1. Cu2NiCl6(100) surface (space group C2/m, No. 12): r²SCAN+U VBM depth below vacuum 7.08 eV
2. BaGeO2 (space group P-1, No. 2): r²SCAN E_form -2.30 eV/atom
3. TiPd3Si3 (space group P2_1/m, No. 11): r²SCAN E_form -0.52 eV/atom
4. LaCo3Ga2 (space group P6/mmm): r²SCAN total magnetic moment per atom 0.00 μB/atom
5. güggenite (Cu2MgO3): r²SCAN+U total magnetic moment per atom 0.00 μB/atom
6. OsSe6 (space group P21): r²SCAN+rVV10 volume 24.6 Å³ per atom
7. MnCrOF2 (space group P-1, No. 2): r²SCAN+U density 4.21 g/cc, energy relative to the most stable decomposition products 129 meV atom⁻¹
8. GeO2 (space group I41/amd): a fit to the RPA's screening (on r²SCAN's bands) inverse screening length 1.47 Å⁻¹